Calculated properties

With r2SCAN, we obtain for Sr2Ru2O7 in No. 227 a calculated density of 5.71 g cm⁻³, a decomposition energy (negative if stable) of 81 meV atom⁻¹, a crystal binding energy relative to isolated atoms of 5.17 eV/atom and a N(E_F) of 0.22 per eV per atom. Calculations on YZrIrO6 in P21/c with r2SCAN yield a calculated density of 6.98 g cm⁻³ and a crystal binding energy relative to isolated atoms of 6.38 eV/atom. With r2SCAN, we obtain for TbMo2Fe10 in No. 71 a calculated density of 8.51 g cm⁻³, a decomposition energy (negative if stable) of 62 meV atom⁻¹ and a N(E_F) of 0.59 per eV per atom. Experiment gives TbMo2Fe10 (ThMn12 type, I4/mmm) a density of 8.6411 g/cm³ (theoretical density from lattice constants). With r2SCAN, we obtain for Ba3Zn3N4 in No. 5 a calculated density of 4.96 g cm⁻³, a decomposition energy (negative if stable) of 97 meV atom⁻¹ and a crystal binding energy relative to isolated atoms of 3.42 eV/atom. Calculations on LaYTa2O8 in No. 5 with r2SCAN yield a calculated density of 7.62 g cm⁻³, a decomposition energy (negative if stable) of 18 meV atom⁻¹ and a crystal binding energy relative to isolated atoms of 7.41 eV/atom. Calculations on Ag3Sn6As in No. 26 with r2SCAN yield a calculated density of 7.67 g cm⁻³, a decomposition energy (negative if stable) of 93 meV atom⁻¹, a crystal binding energy relative to isolated atoms of 3.03 eV/atom and a N(E_F) of 0.37 per eV per atom. Calculations on BaCo2GeO6 in No. 167 with r2SCAN+U yield a calculated density of 5.40 g cm⁻³ and a decomposition energy (negative if stable) of -13 meV atom⁻¹. With r2SCAN+U, we obtain for CuNi3O4 in No. 139 a calculated density of 6.87 g cm⁻³, a decomposition energy (negative if stable) of 66 meV atom⁻¹ and a N(E_F) of 0.30 per eV per atom. With r2SCAN+rVV10, we obtain for Bi2SiS5 in No. 14 a calculated density of 5.09 g cm⁻³, a decomposition energy (negative if stable) of 61 meV atom⁻¹ and a crystal binding energy relative to isolated atoms of 3.67 eV/atom. With r2SCAN+rVV10, we obtain for AgAu2BiO in No. 1 a calculated density of 13.04 g cm⁻³, a decomposition energy (negative if stable) of 47 meV atom⁻¹, a crystal binding energy relative to isolated atoms of 3.68 eV/atom and a N(E_F) of 0.20 per eV per atom. With r2SCAN+U, we obtain for NiGaF5 in No. 14 a calculated density of 4.78 g cm⁻³ and a decomposition energy (negative if stable) of 46 meV atom⁻¹. Calculations on AuScTe3 in No. 62 with r2SCAN+rVV10 yield a calculated density of 6.97 g cm⁻³, a decomposition energy (negative if stable) of 76 meV atom⁻¹, a crystal binding energy relative to isolated atoms of 3.79 eV/atom and a N(E_F) of 0.19 per eV per atom. With r2SCAN, we obtain for GaTi3N4 in No. 166 a calculated density of 5.88 g cm⁻³, a decomposition energy (negative if stable) of 174 meV atom⁻¹, a crystal binding energy relative to isolated atoms of 5.95 eV/atom and a N(E_F) of 0.38 per eV per atom. Calculations on La2Mo2Te5 in No. 123 with r2SCAN+rVV10 yield a calculated density of 6.80 g cm⁻³, a decomposition energy (negative if stable) of 242 meV atom⁻¹, a crystal binding energy relative to isolated atoms of 4.58 eV/atom and a N(E_F) of 0.08 per eV per atom. Calculations on olivine-type lithium cobalt arsenate with r2SCAN+U yield a calculated density of 4.45 g cm⁻³ and a decomposition energy (negative if stable) of 6 meV atom⁻¹. With r2SCAN+U, we obtain for La4Ti2TcO12 in No. 148 a calculated density of 6.58 g cm⁻³ and a decomposition energy (negative if stable) of 4 meV atom⁻¹.